First-principles data

Task: estimate the r²SCAN result for Mg8B56O in Pmm2 (no spin).
Answer: volumetric mass density 2.64 g/cm³ and cohesive energy 5.78 eV/atom

Task: estimate the r²SCAN result for Ga2 Gd3 in No. 127 (remark: the magnetic order is undecided).
Answer: magnetic moment per atom 0.0 μB/atom

Task: estimate the r²SCAN result for Ti2NbO6 in Cmmm.
Answer: ΔEf -3.1 eV/atom

Task: estimate the r²SCAN result for Al3 Fe4 in No. 139.
Answer: ΔEf -0.2 eV/atom

Task: estimate the HSE06 result for Al11 As1 N24 Sc12 in No. 6.
Answer: magnetic moment per atom 0.0 μB/atom

Q: What does r²SCAN give for the (010) Pd1 Ti1 Zr1 surface in No. 38?
A: The electron work function is 3.9 eV.

Q: What does HSE06 with spin-orbit coupling give for InF in Pbcm?
A: The proportion of Rashba-type spin texture at the CB edge calculated with HSE06 is 0.00 %, the valley splitting energy at the top of the valence band with the HSE06 hybrid functional is 0.000 meV and the HSE06 lowest direct band gap minus fundamental band gap, both including spin–orbit coupling is 0.40 eV.

Q: What does r²SCAN give for the (100) surface of NiTeO3 in Pnma?
A: The surface energy per unit area is 0.6 J m-2.

Task: estimate the r2SCAN+rVV10 result for a neutral S-site vacancy (V_S) in Bi1 S1 Te1 in No. 12.
Answer: ΔM_tot per vacancy 0.00 μB

Q: What does r2SCAN+rVV10 give for Au1 Ce1 Ga3 in No. 107 (remark: the magnetic order is undecided)?
A: The maximum on-site magnetic moment is 0.98 μB, the saturation magnetic polarisation Js is 0.00 T, the abs((N_↑ − N_↓)/(N_↑ + N_↓)) at EF is 0.00 % and the E(lowest non-FM order) − E(FM) is -1 meV per magnetic atom.

Task: estimate the r²SCAN result for Ga1 O6 Sc3 in No. 148 (spin-paired calculation).
Answer: ΔEf -3.4 eV/atom

Task: estimate the r²SCAN result for Ho3Pt2Ga9 in Immm (remark: +1.45 eV on another face).
Answer: hydrogen adsorption energy minus sulfur adsorption energy with the r2SCAN meta-GGA functional 2.14 eV

Task: estimate the r²SCAN result for the (010) surface of PdAg2S in Cmcm.
Answer: surface energy per unit area 0.7 J m-2

Task: estimate the PBEsol result for WPd7 in I4/mmm.
Answer: volumetric mass density 13.22 g/cm³, signed distance to the hull of all other phases (positive above) 44 meV atom⁻¹ and N(EF) 0.77 per eV per atom

Q: What does HSE06 give for Ge1 O3 Sc1 in No. 162?
A: The computed band gap is 4.3 eV.

Task: estimate the r²SCAN result for Sr8Al7 in P213.
Answer: B0 29 GPa

Task: estimate the r2SCAN+rVV10 result for a neutral La vacancy in PbLa2Se4 in I-42d.
Answer: ΔM_tot per vacancy 0.00 μB

Q: What does r2SCAN+rVV10 give for Cu1 Sc1 Sr1 Te3 in No. 63?
A: The elastic shear modulus is 22 GPa and the tensile modulus is 58 GPa.

Task: estimate the HSE06 result for La3BiS6 in P21/m.
Answer: computed direct band gap 1.82 eV and computed band gap with SOC 1.75 eV

Task: estimate the r²SCAN result for Al1 Fe1 Nb1 in No. 63.
Answer: r.m.s. velocity on the Fermi surface 1.65 10⁵ m/s, ωp,a 2.20 eV, ωp (E ∥ b) 1.80 eV and plasma frequency along the c axis 2.31 eV

Q: What does G0W0 from r2SCAN, with the vacuum from r2SCAN give for the (011) ordered Sr₀.₂₅Ca₀.₇₅MgSi₂O₆ surface in No. 3?
A: The electron affinity χ of the lowest-energy surface from G_0W_0 is 1.08 eV and the ionisation potential of the most stable crystal face from one-shot GW is 9.55 eV.

Task: estimate the r²SCAN result for the (110) half-Heusler HfNiPb surface (slab: large).
Answer: r2SCAN-calculated hydrogen adsorption energy ΔE_H -1.124 eV

Task: estimate the r²SCAN result for an isolated Ni solute atom in B1 Cr2 in No. 140.
Answer: solution energy of Ni 0.30 eV, heat of solution of nickel at its solubility limit 0.36 eV and volume change per Ni solute atom -0.7 Å3

Task: estimate the r²SCAN result for Ni2Mo3Se4 in P-1.
Answer: volumetric mass density 6.87 g/cm³, signed distance to the hull of all other phases (positive above) 99 meV atom⁻¹, cohesive energy 4.45 eV/atom and N(EF) 0.33 per eV per atom